formula, symmetry, method, result
CsK2MnSe4, I-42m, PBEsol, formation energy -0.8 eV per atom
Pb₄SSeTe₂, Pmmm, r²SCAN, volume 32 Å³ per atom